compound	space group	method	Ru 4d electron count per atom (filled states)	mean energy of the filled ruthenium 4d states measured from the valence band edge [eV]	As 4s electron count per atom (filled states)	mean energy of the filled arsenic 4s states measured from the valence band edge [eV]	As 4p electron count per atom (filled states)	mean energy of the filled arsenic 4p states measured from the valence band edge [eV]
ruarsite (AsRuS)	P2₁/c	r2SCAN	7.2	-2.40	1.7	-10.56	3.2	-3.20